formula; space group; system; functional; remark; theoretical energy gap [eV]; measured
Rb2Ag2HfSe4; C222; on the lattice of Rb2Ag2HfS4; hybrid DFT (HSE06); -; 2.66; -
InMnSi; Pnma, #62; -; optB88-vdW; -; 0.26; -
Tl2S; P-3m1; on the lattice of Tl2Se; hybrid DFT (HSE06); -; 0.75; unstrained Tl2S (R-3): band gap = 1.2 eV
As4Ga3In4P3; R3m, #160; at 3 GPa; hybrid DFT (HSE06); -; 0.96; -
Co4Ru3Sn2; P-3m1, #164; -; hybrid DFT (HSE06); not the ground state; 0.00; -
Co3V; I4/mmm, #139; on the lattice of VPd3; DFT (r2SCAN); doubtful; 0.00; -
Al7As2PSb4; R3m, #160; -; hybrid DFT (HSE06); -; 1.02; -
TaPd2Ni; I4/mmm; -; PBEsol+DMFT; -; 0.00; -
La4P2SbTe; P2/m, #10; on the lattice of La4SbP2Se; optB88-vdW; -; 0.00; -
CdMgS2; P3m1, #156; +1% biaxial strain in the (10-10) plane; hybrid DFT (HSE06); -; 2.93; -
Al2GaMn; P63/mmc, #194; spins up-up-down-down; WC; -; 0.00; -
AlB2-type B2Ta; P6/mmm, #191; +2.4% uniaxial strain along [11-20]; DFT (r2SCAN); -; 0.00; unstrained B2Ta (P6/mmm): band gap = 0 eV (metallic, no gap)
SnGe2Si13; P-42m; -; hybrid DFT (HSE06); -; 0.89; -
orthorhombic CsPbBr3; Pnma; -1.6% uniaxial strain along [010]; rSCAN; -; 3.34; -
F6PbSr; R-3, #148; on the lattice of SrSnF6; r2SCANh; -; 5.58; -
S4Sc3; C2/m, #12; -2.25% biaxial strain in the (010) plane; AM05; -; 0.00; -
C5H3BrN2Se2; P1, #1; at 4 GPa; HSE06+D3; -; 2.90; -
Au5BiSn4; P3m1, #156; -; hybrid DFT (HSE06); -; 0.00; -
Na2SeS; P63mc; +1.6% biaxial strain in the (10-10) plane, other dimensions held; GW (G0W0 from r2SCAN); -; 2.73; -
C7H7ClO4; P-1; +4.5% biaxial strain in the (010) plane; DSH; -; 5.90; -
alpha-O2Te; P41212, #92; +2% biaxial strain in the (001) plane; DD-RSH-CAM; -; 4.57; unstrained O2Te (P41212): optical gap = 3.5 eV
Cu2SnSiP4; I-4; -; hybrid DFT (HSE06); -; 0.00; -
BiSc5Se6Te3; P3m1, #156; -; HSE06+D3; -; 1.45; -
S9Sb2Si3; P63/m, #176; +1% biaxial strain in the (0001) plane; TASK; -; 2.93; -